Calculated properties

Within r2SCAN+rVV10, a neutral S interstitial in 2H-CrS2 in P63/mmc (24-atom cell) is found to have a greatest distance moved by any host atom of 1.344 Å.
Within r2SCAN, a neutral tin self-interstitial in Cs$_2$SnHgBr$_6$ in #225 (cell size N$_{atoms}$ = 40) is found to have a greatest distance moved by any host atom of 0.805 Å.
A neutral magnesium self-interstitial in MgLa$_2$Au$_3$Ga$_4$ in #115 (cell size N$_{atoms}$ = 30) was studied in r2SCAN, where its greatest distance moved by any host atom equals 0.666 Å.
The neutral boron interstitial in ordered BaMg$_2$In$_{1.5}$Ga$_{0.5}$ in #115 (cell size N$_{atoms}$ = 30) was studied in r2SCAN, where its greatest distance moved by any host atom equals 0.787 Å.
Within r2SCAN, the neutral hydrogen interstitial in ordered In$_{0.5}$Ga$_{0.5}$P$_{0.75}$As$_{0.25}$ in #160 (cell size N$_{atoms}$ = 48) is found to have a greatest distance moved by any host atom of 0.487 Å.
The neutral lithium interstitial in GdSF in #129 (cell size N$_{atoms}$ = 24) was studied in PBEsol, where its greatest distance moved by any host atom equals 0.086 Å.
Within r2SCAN, a neutral gallium self-interstitial in ordered Ga$_{0.5}$Al$_{0.5}$As in #6 (cell size N$_{atoms}$ = 48) is found to have a greatest distance moved by any host atom of 0.242 Å.
A neutral phosphorus self-interstitial in In$_4$N$_3$P in #6 (cell size N$_{atoms}$ = 32) was studied in r2SCAN, where its greatest distance moved by any host atom equals 1.424 Å.
Within r2SCAN, the neutral hydrogen interstitial in Ba$_3$Mg$_2$Al$_7$ in #12 (cell size N$_{atoms}$ = 36) is found to have a greatest distance moved by any host atom of 0.111 Å.
A neutral phosphorus self-interstitial in In$_2$Ga$_4$P$_3$As$_3$ in #115 (cell size N$_{atoms}$ = 24) was studied in r2SCAN, where its greatest distance moved by any host atom equals 1.121 Å.
A neutral silicon self-interstitial in In$_2$SiO$_5$ in #2 (cell size N$_{atoms}$ = 32) was studied in HSE06, where its greatest distance moved by any host atom equals 1.569 Å.
A neutral aluminum self-interstitial in ordered In$_{0.75}$Al$_{0.25}$As$_{0.25}$Sb$_{0.75}$ in #5 (cell size N$_{atoms}$ = 48) was studied in r2SCAN (remark: doubtful: the result may have an error that comes from the set-up or the analysis), where its greatest distance moved by any host atom equals 2.749 Å.